First-principles data

compound & symmetry & case & functional & remark & ω_max(Γ) [cm^-1] \\
\hline
AgIn3Sb2Te2 & P-4m2, no. 115 & +2% (001) biaxial strain & GAM & without LO-TO splitting & 156 \\
B2PAs & Pmc21 & +2.4% biaxial strain in the (001) plane & GFN1-xTB (tight binding) & without LO-TO splitting & 727 \\
AlB4N5 & R3m & - & PBEsol & without LO-TO splitting & 1246 \\
Ba4N2HCl & R-3m & on the lattice of Sr4N2HCl & HSE06 & without LO-TO splitting & 954 \\
NaAgPtF6 & P312 & - & r²SCAN & without LO-TO splitting & 569 \\
Ca6GeO8 & Fm-3m, no. 225 & - & r²SCAN & without LO-TO splitting & 532 \\
Rb2AgInCl6 double perovskite & - & - & r²SCAN+D3(BJ) & without LO-TO splitting & 305 \\
Co2Ni2GeTi & P4mm, no. 99 & - & r²SCAN & doubtful: it relaxed to a cell whose proportions differ from the given one's by over 8%; without LO-TO splitting & 306 \\